Calculated properties

* monoclinic Al6As3Sb2Bi (C2/m): SevenNet-0 (machine-learned potential) V/N 21.6 Å³ per atom